Calculations on CHC(O)NC adsorbed on Ru(10-15) with rev-vdW-DF2 yield a smallest bond length between C of the adsorbate and Ru of the surface of 2.05 Å, a smallest bond length between N of the adsorbate and Ru of the surface of 2.19 Å, a smallest bond length between O of the adsorbate and Ru of the surface of 2.15 Å, a maximum C-N bond length within the adsorbate of 1.43 Å, a C-C bond length of the adsorbed species of 1.49 Å and a C–H bond distance in the adsorbate of 1.11 Å.